Calculations on an adsorbed Ni monomer at a type-B step (triangular microfacet) on Zr(0001) with transition-state theory on r2SCAN+rVV10 with PBEsol's prefactor (remark: this method missed its lab check on barriers; the adatom is metastable, as it's lower once it enters or rearranges the surface; the slab's magnetism may be an artefact; only a scale, as the barrier is under 3 kT) yield a rate per path of hopping along the step's foot (250 °C) of 1.3e+11 s⁻¹ and a rate per path of hopping along the step's foot (400 °C) of 2.4e+11 s⁻¹. With transition-state theory on r2SCAN+rVV10, we obtain for a single In adatom at a close-packed step of Ir(100) (remark: this method missed its lab check on barriers) a rate per path of hopping along the step's foot (25 °C) of 54000 s⁻¹, a rate per path of hopping along the step's foot (100 °C) of 1.9e+06 s⁻¹, a rate per path of hopping along the step's foot (250 °C) of 1.1e+08 s⁻¹ and a rate per path of hopping along the step's foot (400 °C) of 1.1e+09 s⁻¹.